{"formula": "isolated Cu adatom at the B-type step (triangular microfacet) on Ir(111)", "xc": "PBEsol", "remark": "the same calculation in r2SCAN+rVV10 missed its lab check on barriers", "hopping activation energy on the upper side of the step, on the terrace [eV]": 0.168, "energy barrier for hops parallel to the step, at its lower edge [eV]": 0.558, "hopping barrier for interlayer transport down the step, measured from the upper-edge site [eV]": 0.404, "additional step-edge barrier for hopping down, taken as descent saddle energy minus terrace saddle energy [eV]": 0.188}
{"formula": "single Cu adatom at an A-type step on Cu(111) with 50% Co in the edge row, at every other site", "xc": "r²SCAN+rVV10", "remark": "this method missed its lab check on barriers; the added element's arrangement is assumed", "hopping activation energy on the upper side of the step, on the terrace [eV]": 0.071, "energy barrier for hops parallel to the step, at its lower edge [eV]": 0.355, "hopping barrier for interlayer transport down the step, measured from the upper-edge site [eV]": 0.642, "additional step-edge barrier for hopping down, taken as descent saddle energy minus terrace saddle energy [eV]": 0.501, "step-descent barrier by exchange, from the upper step edge [eV]": 0.293, "additional step-edge barrier for exchange descent, taken as descent saddle energy minus terrace saddle energy [eV]": 0.152}
{"formula": "single Ru adatom at an A step (with a square microfacet), with Cu in every third site of its edge, of Ru(0001)", "xc": "PBEsol", "remark": "the same calculation in r2SCAN+rVV10 missed its lab check on barriers; the added element's arrangement is assumed", "hopping activation energy on the upper side of the step, on the terrace [eV]": 0.867, "energy barrier for hops parallel to the step, at its lower edge [eV]": 1.701, "hopping barrier for interlayer transport down the step, measured from the upper-edge site [eV]": 1.013, "additional step-edge barrier for hopping down, taken as descent saddle energy minus terrace saddle energy [eV]": 0.520, "step-descent barrier by exchange, from the upper step edge [eV]": 0.513, "additional step-edge barrier for exchange descent, taken as descent saddle energy minus terrace saddle energy [eV]": 0.021}